Formula  Space group  System  Theory  Cubic forces at classical thermal displacements percent of harmonic  Four phonon percent of heat carrying phonons scattering  Tunnelling percent of conductivity
hexagonal niobium(II) sulfide (NbS)  P-6m2, #187  at 300 K  r²SCAN  14  5  0.00